{"formula": "free-standing ZrO2 slab (parent phase: polar orthorhombic Pca21, orientation: (001), cation layers: 6)", "case": "polar direction c, O → 2 Cl exchanges at a density of 1 per 27 Å² per surface, face signs follow the as-cut polarization", "xc": "r2SCAN+rVV10", "remark": "not checked against measurements; the film left that phase as it relaxed, and what it became depends on the search", "surface excess energy per unit area, averaged over the top and bottom surfaces and referenced to the crystal and free HCl and H2O at 0 K [J m⁻²]": 1.092, "ΔE vs. bulk m-phase (P21/c) and free HCl and H2O at 0 K [meV per cation]": 337.9, "vacuum level of the positively polarized surface relative to the negatively polarized surface [eV]": -0.01}
{"formula": "free-standing HfO2 slab (parent phase: polar orthorhombic Pca21, orientation: (111), cation layers: 5)", "case": "top and bottom surfaces each with 1 adsorbed HCl per 45 Å² cell, polar direction c", "xc": "r2SCAN on r2SCAN+rVV10 geometries", "remark": "not checked against measurements; includes the effect of the field from its faces' net charge", "surface excess energy per unit area relative to the parent crystal and gaseous HCl at 0 K, averaged over both sides [J m⁻²]": 0.840, "E_rel w.r.t. monoclinic P21/c bulk and HCl(g) at 0 K [meV per cation]": 297.2, "total-energy change on adsorption per HCl added to the pristine slab (negative if stabilizing) [eV]": -1.854}
{"formula": "a free-standing (001) film of 4 cation layers cut from polar orthorhombic (Pca21) Hf0.5Zr0.5O2", "case": "polar axis c, Hf and Zr in alternate planes, in-plane lattice relaxed, with areas as cut, bare, faces named by its polarization as cut", "xc": "one-shot HSE06 on r2SCAN+rVV10 orbitals and geometries", "remark": "not checked against measurements; the film left that phase as it relaxed, and what it became depends on the search", "surface excess energy per unit area relative to the parent crystal, averaged over both sides [J m⁻²]": 0.778, "energy with respect to the bulk monoclinic (P21/c) phase [meV per cation]": 387.6}